Simulation summary

We ran DFT-HSE06 on a Ga_Si-Se_Si pair in diamond cubic silicon (#227) (charge 0, spin 1/2, about C3v symmetry, nucleus: Si with 3 Si at 2.34 Å and 1 Se at 2.49 Å, with the most spin, mean of 3 alike) (remark: probably depends on the cell's size) and found that its atomic spin population (Voronoi partitioning) is 0.111 electrons, its atomic s spin population ρs (PAW sphere) is 0.004 electrons, its integrated p spin density inside the atomic PAW sphere is 0.036 electrons and its d-orbital spin population in the atom's PAW sphere is 0.001 electrons. We ran DFT-HSE06 on P on Si's site next to interstitial H in alpha-quartz SiO2 (P3221) (net spin 0 μB at charge 0 and 1 μB at charge -1) (remark: one charge is never the lowest (negative U); one vibration describes it poorly; such values missed their lab check) and found that its HR factor, q = 0, starting at the q = -1 geometry is 83, its effective phonon energy ħΩ in charge state 0, along the 0/-1 configuration coordinate is 25 meV, its effective phonon energy ħΩ in charge state -1, along the 0/-1 configuration coordinate is 36 meV and its emission bandwidth at 0 K for hole capture by a center of charge -1 is 0.66 eV. We ran r2SCAN+rVV10 on a Cl atom (bonded to S; one of 2 alike) of intact adsorbed SOCl2 on (2×2)-O_hcp/Ru(0001) at θ_O = 0.25 (adsorption density 0.99 nm⁻²) (remark: at best metastable, as a reacted form is lower) and found that its Cl–S bond length is 2.10 Å and its height above the topmost non-hydrogen atom of the adsorbate-free surface is 3.2 Å. When an O atom (neighbours Zn at 1.92 Å (which has 4 O), Zn at 1.93 Å (4 O), In at 2.06 Å (5 O), Zn at 2.32 Å (4 O); 3.52 Å from the defect) at an O vacancy (charge +2; the missing O was bonded to 2 In and 1 Zn; nearest metals In at 2.4 Å, In at 2.4 Å, Zn at 2.7 Å, Zn at 3.0 Å and Zn at 3.4 Å) in amorphous In-Zn-O with In:Zn = 1:3 is calculated with DFT-r2SCAN (remark: such values missed their lab check; a learned potential made the glass), the ¹⁷O NMR quadrupolar coupling parameter C_Q is 2.42 MHz and the quadrupolar asymmetry parameter ηQ is 0.72.